* Ta<sub>2</sub>NbSe<sub>2</sub>S<sub>4</sub> (Cm, monoclinic): hybrid DFT (HSE06) calculated layer band gap 0.50 eV
* BaCaZn (P4/nmm): r²SCAN+rVV10 calculated layer band gap 0.00 eV
* GaCl (C2/m, monoclinic): hybrid DFT (HSE06) calculated layer band gap 1.49 eV
* LuTiO<sub>3</sub>I (C2/m, monoclinic): hybrid DFT (HSE06) calculated layer band gap 2.84 eV
* BN (Fmm2, orthorhombic): hybrid DFT (HSE06) calculated layer band gap 5.65 eV
* BiUS<sub>4</sub> (P2/m, monoclinic): hybrid DFT (HSE06) calculated layer band gap 2.25 eV
* UO2(OH)2 (Cmce): hybrid DFT (HSE06) calculated layer band gap 4.19 eV
* ZnGeF4 (P-1): hybrid DFT (HSE06) calculated layer band gap 6.32 eV
* Sb (R-3m, rhombohedral): hybrid DFT (HSE06) calculated layer band gap 1.76 eV
* HfSnSe<sub>3</sub> (P2<sub>1</sub>/m, monoclinic): hybrid DFT (HSE06) calculated layer band gap 0.65 eV
* AlCl2F (Immm): hybrid DFT (HSE06) calculated layer band gap 6.94 eV
* ReTe<sub>2</sub> (P-1, triclinic): hybrid DFT (HSE06) calculated layer band gap 1.50 eV
* MgGa2Br2Cl6 (P-3): hybrid DFT (HSE06) (remark: The exfoliation energy lies outside the usual range, so it may be wrong) calculated layer band gap 5.19 eV
* ordered Hf<sub>0.25</sub>Zr<sub>0.75</sub>S<sub>2</sub> (R-3m, rhombohedral): hybrid DFT (HSE06) calculated layer band gap 2.00 eV
* BiSbOSe2 (P4/nmm): r²SCAN+rVV10 calculated layer band gap 0.12 eV, calculated layer band gap with spin-orbit coupling 0.00 eV
* GaS (P63/mmc): hybrid DFT (HSE06) calculated layer band gap 3.27 eV
* SnTeS<sub>4</sub> (C2/m, monoclinic): hybrid DFT (HSE06) calculated layer band gap 1.43 eV
* ThS<sub>3</sub> (P2<sub>1</sub>/m, monoclinic): hybrid DFT (HSE06) calculated layer band gap 2.98 eV
* Al(OH)3 (P21/c): hybrid DFT (HSE06) calculated layer band gap 6.20 eV
* CrSb<sub>2</sub>Se<sub>4</sub> (C2/m, monoclinic): r²SCAN+rVV10 calculated layer band gap 0.00 eV
* BaSrNiZn (R3m, rhombohedral): r²SCAN+rVV10 calculated layer band gap 0.00 eV
* C<sub>3</sub>H<sub>6</sub>BiN<sub>9</sub>O (P2<sub>1</sub>/c, monoclinic): hybrid DFT (HSE06) calculated layer band gap 3.66 eV
* HgGa<sub>2</sub>I<sub>2</sub> (R-3m, rhombohedral): hybrid DFT (HSE06) calculated layer band gap 1.05 eV
* SnSe<sub>2</sub> (P-3m1, trigonal): hybrid DFT (HSE06) calculated layer band gap 1.47 eV
* C2H4K2N2O5 (P21/c): r²SCAN+rVV10 calculated layer band gap 3.56 eV, calculated layer least direct gap 3.58 eV
* SrMo<sub>2</sub>O<sub>5</sub>(SeO<sub>3</sub>)<sub>2</sub> (P-1, triclinic): hybrid DFT (HSE06) calculated layer band gap 4.21 eV
* TaNbS4 (Pm): hybrid DFT (HSE06) calculated layer band gap 0.72 eV
* BeTe (R-3m): r²SCAN+rVV10 calculated layer band gap 2.37 eV, calculated layer least direct gap 3.13 eV, calculated layer band gap with spin-orbit coupling 2.06 eV
* As2Se3 (R-3m): hybrid DFT (HSE06) calculated layer band gap 1.17 eV
* Sr<sub>2</sub>GaO<sub>3</sub>Br (P4/nmm, tetragonal): hybrid DFT (HSE06) calculated layer band gap 4.16 eV
* NbOCl<sub>2</sub> (C2/m, monoclinic): hybrid DFT (HSE06) calculated layer band gap 1.72 eV
* Bi<sub>2</sub>Ge<sub>2</sub>Te<sub>5</sub> (P-3m1, trigonal): hybrid DFT (HSE06) calculated layer band gap 0.70 eV